First-principles data

| formula | space group | case | lab value | method | remark | result |
|---|---|---|---|---|---|---|
| SnPtS₄ | P2/m | atomically thin sheet, 1 layer | - | LDA | - | theoretical smallest valence-to-conduction band gap at the same k-point 1.760 eV |
| In₂Ga₂Al₂Sb₅As | Cm | close pair | - | PBEsol | - | d_min(As–As) 4.166 Å |
| ZnNi₃O₄ | Pm3̄m | - | - | PBEsol | not the ground state | average volume per atom 8.9 Å³/atom |
| Bi₂Sb₂Se₃Te₃ | Cm | atomically thin sheet, 2 layers | - | LDA | - | theoretical smallest valence-to-conduction band gap at the same k-point 0.437 eV |
| ilmenite lithium niobate | - | - | LiNbO3 (R3c): Poisson's ratio = 0.25, longitudinal speed of sound = 7300 m/s (single crystal, quasi-longitudinal wave, about 5 deg from Z axis in Y-Z plane), Debye temperature = 572.2 K (298 K, from elastic constants, Hill average from single-crystal elastic constants, ultrasonic pulse); LiNbO3 (trigonal, R3c): transverse speed of sound = 3.777 km/s (single crystal, 293 K, Hill average of single-crystal constants, adiabatic, resonance) | PET-OMAD-S (machine-learned potential) | - | C44 20.87 GPa; Hill-averaged Poisson ratio 0.310; aggregate compressional wave velocity VP 5.468 km s⁻¹; transverse sound velocity vt of the polycrystalline aggregate 2.870 km s⁻¹; Debye temperature from elastic constants 429.3 K |
| Ti₄NbRu₅ | P4/m | - | - | PBEsol | - | enthalpy of formation -0.65 eV per atom |
| WMo₃S₆Se₂ | Pm | - | - | PBE | doubtful: it includes the strain energy of another functional's geometry | enthalpy of formation -0.82 eV per atom |
| (110) ZrPdSn surface | F4̄3m | 4.5 Å film | - | PBEsol | - | average nearest-neighbor distance 2.616 Å; film thickness (nucleus to nucleus) 2.494 Å; separation of the closest pair of atoms 2.528 Å |
| D019 WCo3 | P63/mmc | neutral B interstitial, 24-atom cell | - | r2SCAN | - | near-Fermi-level density of states (DOS, window half-width ≈ 0.4 eV) 0.644 states/eV per atom; spin polarization near EF 2.51 %; cell spin magnetic moment 9.029 Bohr magnetons; maximum site-projected spin moment 0.708 Bohr magnetons |
| (110) HfTiSi₄ surface | F222 | 6.4 Å film | - | RPBE | doubtful: it includes the strain energy of another functional's geometry | E_surf 2.01 J/m2 |
| FeCo3 | C2/c | (001) surface, 8.1 Å film | - | MEAM (force field) | - | E_surf 2.03 J/m2 |
| Cu3Sn | P63/mmc | (0001) surface, 4.3 Å film | - | PBEsol | - | near-Fermi-level density of states (DOS, window half-width ≈ 0.2 eV) 0.494 states/eV per atom |
| cristobalite-like boron phosphate | - | neutral P antisite on the B site, 30-atom cell | - | HSE06@PBE | - | theoretical max. energy gap near EF 5.263 eV; theoretical energy gap between occupied and unoccupied states 5.263 eV |
| Ta₂MoReS₈ | Cm | atomically thin sheet, 2 layers | - | r2SCAN+rVV10 | - | E_vac − EF 5.66 eV |
| Y₂PdNiBi₂ | R3m | neutral Ni antisite on the Pd site, 24-atom cell, from the pure elements | - | PBEsol | - | formation enthalpy 0.75 eV |
| Ti₂PtNiSi₄ | Pm | - | - | SevenNet-0 (machine-learned potential) | - | Hill shear modulus 42.47 GPa; E_VRH 116.4 GPa |
| TiNbSi₄ | Amm2 | - | - | PBEsol | - | average volume per atom 14.3 Å³/atom |
| TiSiC₂ | P3m1 | neutral Ti antisite on the Si site (site 1 of 2), 32-atom cell, from the pure elements | - | r2SCAN | - | formation enthalpy 0.25 eV |
| LuScSiGeO7 | P1 | - | - | PBE | - | mass density 5.131 g/cc; average nearest-neighbor distance 1.775 Å; cell length a 4.851 Å; lattice parameter b 5.512 Å; unit-cell parameter c 5.560 Å; mean nearest-neighbour (NN) distance of silicon for a coordination number of 4 1.652 Å |
| GaAlO₃ | Cm | - | - | PBEsol | - | enthalpy of formation -2.49 eV per atom |
| zinc-blende GaN | F-43m | (110) surface, 4.8 Å film | GaN (wurtzite, P63mc): electron affinity = 4.1 eV (298 K) | r2SCAN | - | E_vac − E_CBM 4.13 eV |
| (112̄0) GaAl₂P₃ surface | P3m1 | 3.9 Å film | - | HSE06@PBE | - | theoretical energy gap 2.93 eV |
| RuNiSi4 | P4/mmm | (101) surface, 12.8 Å film | - | r2SCAN | - | near-Fermi-level density of states (DOS, window half-width ≈ 0.2 eV) 0.317 states/eV per atom |
| Al₂PAs | Cm | under -3.6% of biaxial strain in the (11-20) plane ({110} on the underlying cubic axes) | - | PBE | - | theoretical max. energy gap near EF 0.776 eV; theoretical energy gap between occupied and unoccupied states 0.776 eV |
| barium monosilicide (BaSi) | Cmcm | (001) surface, 10.2 Å film | - | PBEsol | - | Fermi-level density of states 0.669 states/eV per atom |
| (010) In₂Ga₃P₂As₃ surface | Imm2 | 8.1 Å film | - | LAK | - | ionization potential (IP) 5.19 eV |
| Hf2TiGeO8 | Cm | - | - | SCAN | - | theoretical max. energy gap near EF 3.232 eV; theoretical energy gap between occupied and unoccupied states 3.232 eV |
| wurtzite AlP | P63mc | (11-20) surface, 7.8 Å film | bulk AlP (phase not stated): smallest direct gap = 3.62 eV (77 K) | PBE0@PBE | - | theoretical smallest valence-to-conduction band gap at the same k-point 3.322 eV |
| LaNi₂As₂ | Cmme | - | - | PBEsol | - | cell length a 5.949 Å; lattice parameter b 5.959 Å; unit-cell parameter c 9.357 Å |
| ScAlGa₆O₁₂ | P1 | - | - | SevenNet-0 (machine-learned potential) | - | average volume per atom 11.1 Å³/atom |
| Na₂HF | P4/mmm | - | - | PW91 | - | average volume per atom 13.3 Å³/atom |
| ZrSiC₂ | P3m1 | Ga dopant on a Si site (site 3 of 3), 1 in 9 | - | PBEsol | doubtful: it includes the strain energy of another functional's geometry | energy of substitution 1.89 eV |